DFT results

r²SCAN gives Mg3 S2 Te2 Zn1 (space group R3m) a heat of formation of -1.18 eV per atom.
TPSS predicts that the Nb-Pt compound NbPt2 (space group I4/mmm) (remark: doubtful: it includes the strain energy of another functional's geometry) has a heat of formation of -0.64 eV per atom.
GGA-PBEsol predicts that Cd2 S5 Se1 Zn4 (space group P1) has a heat of formation of -0.73 eV per atom.
vdW-DF2 predicts that the scandium aluminum gallium nitride Sc3Al2GaN6 (space group P3m1) (remark: doubtful: it includes the strain energy of another functional's geometry) has a heat of formation of -1.61 eV per atom.
PET-MAD-S 1.6 (machine-learned potential) gives Ti2VMoC4 (space group P2/m) a heat of formation of -0.70 eV per atom.
r²SCAN predicts that the W-Ir compound WIr (space group P4/nmm) has a heat of formation of -0.11 eV per atom.
rVV10 predicts that the cadmium tin telluride Cd4SnTe5 (space group Immm) (remark: doubtful: it includes the strain energy of another functional's geometry) has a heat of formation of -0.28 eV per atom.
LDA predicts that Ge1 In2 S5 Sn1 (space group R3m) (remark: doubtful: it includes the strain energy of another functional's geometry) has a heat of formation of -0.49 eV per atom.
MACE-MPA-0 (machine-learned potential) predicts that Al5 As2 Ga2 Sb5 (space group R3m) has a heat of formation of -0.22 eV per atom.
r²SCAN predicts that C3 Pb3 Si2 (space group Fmm2) has a heat of formation of 0.72 eV per atom.
rSCAN predicts that the lanthanum copper antimonide LaCuSb (space group P63/mmc) has a heat of formation of -0.90 eV per atom.
rVV10 gives the manganese nickel palladium sulfide MnNiPdS6 (space group P312) (remark: not the ground state; doubtful: it relaxed to a cell whose proportions differ from the given one's by over 8%) a heat of formation of -0.45 eV per atom.
HSE gives the vanadium hafnium niobium carbide VHfNbC3 (space group P-3m1) (remark: doubtful: it includes the strain energy of another functional's geometry) a heat of formation of -0.72 eV per atom.
r2SCAN+rVV10 predicts that the strontium aluminum gallium germanide SrAl2GaGe (space group Imm2) (remark: doubtful: it includes the strain energy of another functional's geometry) has a heat of formation of -0.34 eV per atom.
LDA predicts that the strontium iridium germanide SrIrGe2 (space group R-3m) has a heat of formation of -0.57 eV per atom.
r2SCAN+SOC predicts that the magnesium iridium rhodium silicide Mg3Ir2RhSi3 (space group P-62m) has a heat of formation of -0.53 eV per atom.